Computed values

| compound | system | functional | remark | harmonic wavenumber (intensity-weighted mean) [cm-1] |
|---|---|---|---|---|
| α-cristobalite SiO2(101) with 4.9 single silanols per nm² | band of the rock of CH3 bonded to N (the 4th highest in wavenumber of 4 such; 3 modes per cell) at the reacting site after the step Hf-O-H* + SiH(NMe2)3 → Hf-O-SiH(NMe2)2* + HNMe2 (earlier: HfCl4 binds at O-H and loses Cl as HCl, then H2O replaces the grafted group's Cl with OH, releasing HCl (three times)), 1.6 nm² cell | PBEsol | such values missed their lab check in r2SCAN+rVV10; the product may have lower forms | 1053 |